Calculated properties

monoclinic H2Li2OS (Pm) by PBE0@PBE => calculated minimum direct energy gap 5.369 eV